Calculated properties

Task: estimate the MS2 result for ZrMo2SiC4 [P3m1].
Answer: density of states within about 0.2 eV of the Fermi level 0.329 states/eV per atom

Task: estimate the PBEsol+SOC result for osmium diboride [Pmmn] (lattice parameters set to FeB2 values).
Answer: density of states within about 0.2 eV of the Fermi level 0.268 states/eV per atom

Task: estimate the vdW-DF-cx result for TiFe4Ir [F-43m] (-1.2% uniaxial strain along [001]).
Answer: density of states within about 0.2 eV of the Fermi level 1.199 states/eV per atom, spin polarisation near the Fermi level -9.00 % and largest spin moment on one atom 1.643 μB

Q: What does optB88-vdW give for Cd2LuPt [Cmcm]?
A: The density of states within about 0.2 eV of the Fermi level is 0.446 states/eV per atom.

Task: estimate the HISS+SOC result for ordered ScP0.5Sb0.5 [P63/mmc] (lattice parameters set to Sc2PBi values).
Answer: density of states within about 0.2 eV of the Fermi level 0.134 states/eV per atom

Q: What does TM give for TaCu8 [I4/mmm]?
A: The density of states within about 0.2 eV of the Fermi level is 0.385 states/eV per atom.

Task: estimate the DFT (PBEsol) result for ScSnN [P-6m2].
Answer: density of states within about 0.2 eV of the Fermi level 0.251 states/eV per atom

Task: estimate the vdW-DF3-opt2 result for YNbCN [P-6m2].
Answer: density of states within about 0.2 eV of the Fermi level 0.427 states/eV per atom

Q: What does DFT-LDA give for B2 CoGa [Pm-3m] (+1.2% uniaxial strain along [001])?
A: The density of states within about 0.2 eV of the Fermi level is 0.654 states/eV per atom, the mean Fermi velocity is 2.811 10⁵ m/s, the energy relative to the unstrained cell is 0.089 meV/atom and the uniaxial stress, positive in tension is 0.484 GPa.

Task: estimate the r2SCAN meta-GGA result for TaW7 [P4/mmm] (+1% equibiaxial strain in (100)).
Answer: density of states within about 0.2 eV of the Fermi level 0.334 states/eV per atom, energy relative to the unstrained cell 5.252 meV/atom and mean in-plane stress, positive in tension 5.149 GPa

Q: What does AM05 give for Au2CuSn4 [R-3m]?
A: The density of states within about 0.2 eV of the Fermi level is 0.399 states/eV per atom.

Task: estimate the r2SCAN meta-GGA result for CrTi2MoN4 [R3m].
Answer: density of states within about 0.2 eV of the Fermi level 0.410 states/eV per atom, spin polarisation near the Fermi level 9.03 % and largest spin moment on one atom 2.607 μB